Calculated properties

At the r²SCAN level, C54 TiSi2(001) with one adsorbed O atom per cell (157 Å² surface cell, with a the shortest axis and c the longest) (remark: not checked against measurements; the bare face reconstructs in this cell) shows a fraction of reflected electrons that keep their in-plane wavevector of 0.53 and a fraction of electrons reflected into another band of 0.41.

At the HISS level, a hole-induced peroxide defect in amorphous In2O3 (self-trapped holes, net charge +2) (remark: a learned potential made the glass; not checked against measurements, and a related check on crystals missed) shows a standard deviation over sites at the top of the valence band of the transition level (+2/0) of 0.11 eV and a standard deviation over sites at the top of the valence band of the transition level above valence band (+2/0) of 0.07 eV.

At the r2SCAN + Boltzmann transport with electron-phonon scattering level, L12 LaPb3 in Pm-3m (remark: this method missed its lab check on Hall coefficients for a constant mean free path; may not be converged) shows an ordinary weak-field Hall coefficient at 295 K (negative if electron-like) of -0.108 ×10⁻¹⁰ m³/C and a phonon-limited Hall mobility at 295 K of 0.45 cm²/(V s).

According to r2SCAN+rVV10, one NH3 molecule in BPSG with an atomic ratio B:P:Si = 3:2:14 (modeled as Si28B6P4O75) (static geometry at the minimum-energy site of one simulation cell, centre 2.17 Å from the closest atom of the guest-free glass, closest contact N···B = 1.67 Å) (remark: the glass is a bond-switching model) has a Bader charge of the molecule of 0.10 e, a longest bond length in the molecule of 1.024 Å, a largest displacement of an atom of the glass of 0.43 Å and a strain energy of the glass of 1.28 eV.

According to binary-encounter-Bethe (BEB) theory on Hartree-Fock orbitals with an ωB97M-V threshold, gaseous Mo(CO)3(PH3) (name: tricarbonyl(phosphine)molybdenum) (remark: not checked against measurements; Hartree-Fock's electronic state may differ from DFT's) has a total electron-impact ionization cross section at 8 eV of 0.0769 Å², a total electron-impact ionization cross section at 10 eV of 1.03 Å², a total electron-impact ionization cross section at 12 eV of 2.06 Å², a total electron-impact ionization cross section at 15 eV of 3.55 Å², a total electron-impact ionization cross section at 20 eV of 6.91 Å² and a total electron-impact ionization cross section at 30 eV of 12.4 Å².

According to scalar-relativistic PBE0, an isolated neutral Ca–Cs atom pair (lowest-energy state found, with respect to the isolated atoms) (remark: not checked against measurements) has an interaction energy (0.6 Å apart) of 1057.5 eV, an interaction energy (0.7 Å apart) of 638.3 eV, an interaction energy (0.8 Å apart) of 413.3 eV, an interaction energy (0.9 Å apart) of 281.3 eV, an interaction energy (1 Å apart) of 195.6 eV and an interaction energy (1.1 Å apart) of 135.5 eV.

According to HSE06 on r2SCAN geometries, a Zn atom (bonded to 3 O; to 4 O without the defect; 3.97 Å from the defect) at interstitial H (charge -1; as a hydroxyl; nearest metals Ga at 2.3 Å, In at 2.4 Å, Ga at 2.4 Å, Ga at 2.6 Å and In at 3.0 Å) in InGaZnO4 with an amorphous structure (remark: such values missed their lab check; a learned potential made the glass; metals trap two of the electrons, and in HSE06 such forms are almost never as stable as charge +1; includes a lasting rearrangement of the glass) has a quadrupole coupling C_Q of ⁶⁷Zn of -48.4 MHz.

At the HSE06 level, an Al_i center in monoclinic ZrO2 in #14 shows a distance from the Al atom to its nearest neighbour, O (charge +3) of 1.78 Å and a distance from the Al atom to its nearest neighbour, O (charge +1) of 1.76 Å.

According to scalar-relativistic CCSD(T), an isolated neutral Y–Pt atom pair (lowest state identified, spin-unrestricted SCF) (remark: unlike r2SCAN's) has a net number of unpaired spins (0.4 Å apart) of 1 and a net number of unpaired spins (0.8 Å apart) of 1.

According to detailed balance with unit sticking on RPBE//rev-vdW-DF2, SiI2 adsorbed on Si-terminated Mo3Si(110) (remark: the same calculation in rev-vdW-DF2 missed its lab check on binding energies; some starts fell apart, so it may be short-lived) has a log10 of the desorption rate constant in s⁻¹ (200 °C) of -1.4, a log10 of the desorption rate constant in s⁻¹ (300 °C) of 1.8 and a log10 of the desorption rate constant in s⁻¹ (400 °C) of 4.0.

According to rev-vdW-DF2, solid Zn(C7H10N2)(acac)2 (C7H10N2 has SMILES CN(C)c1ccncc1) (molecular crystal, space group Fdd2, 2 formula units per primitive cell) has a density of 1.484 g/cm³, a shortest lattice constant of 11.204 Å, a middle lattice constant of 11.337 Å and a longest lattice constant of 27.184 Å.

At the a collision-limit estimate on ωB97M-V//PBE0-D3(BJ) with Lindemann falloff level, the gas-phase reaction MoO2Cl2 → MoO2Cl + Cl (remark: not checked against measurements) shows a log10 of an upper bound on the rate constant in s⁻¹ (300 °C, in 100 Pa of N2) of -20.4.

According to r2SCAN+rVV10 with PBEsol's Born charges and ε∞, perovskite SrTiO3:La,Na (1 La_Sr + 1 Na_Sr per 4 f.u.) (minimum-energy configuration among those sampled, fully optimized, P1 symmetry, a ≤ b ≤ c in pseudocubic notation, monodomain, clamped-cell response at 0 K) (remark: this method missed its lab check; functionals disagree on how polar it is; the soft mode is very sensitive to the pseudopotentials; the cell is polar, so this may be a frozen ferroelectric's response; its symmetry isn't settled; omits the quantum motion that keeps real SrTiO3 non-polar) has a permittivity between fields of ±1 MV/cm (along b) of 212, a polarization induced by 1 MV/cm (along b, in the stiffer sense) of 17.02 μC/cm², an energy density stored at 1 MV/cm (along b, in the stiffer sense) of 5.38 J/cm³, a polarization induced by 1 MV/cm (along b, in the softer sense) of 20.29 μC/cm² and an energy density stored at 1 MV/cm (along b, in the softer sense) of 5.90 J/cm³.

At the ωB97M-V//ωB97X-D3(BJ) level, the gas-phase ion-pair formation e⁻ + SiMe2(NMe2)2 → SiMe2(NMe2)⁺ + NMe2⁻ + e⁻ (remark: not checked against measurements) shows a thermochemical threshold energy at 0 K of 9.01 eV.

At the ωB97M-V//r2SCAN+rVV10 level, an inhibitor layer of (3-aminopropyl)triethoxysilane (bound by APTES + H* → SiC7H18NO2* + C2H6O) on amorphous SiO2 with 4.1 OH/nm² (supercell area of 1.45 nm²) (remark: r2SCAN+rVV10 missed its lab check on layers' densities and losses; one patch of a glass that a learned potential made; the slab has a lower form) shows a reaction energy per added molecule (from 0 to 0.7 per nm²) of -1.33 eV, a reaction energy per added molecule (from 0.7 to 1.4 per nm²) of -1.43 eV and a reaction energy per added molecule (from 1.4 to 2.1 per nm²) of -0.38 eV.

According to scalar-relativistic r2SCAN, an isolated neutral Si–Kr atom pair (lowest-energy state found, with respect to the isolated atoms) (remark: not checked against measurements) has an interaction energy (0.2 Å apart) of 9514.1 eV, an interaction energy (0.25 Å apart) of 5912.1 eV, an interaction energy (0.3 Å apart) of 3843.4 eV, an interaction energy (0.35 Å apart) of 2622.6 eV, an interaction energy (0.4 Å apart) of 1872.7 eV and an interaction energy (0.45 Å apart) of 1387.4 eV.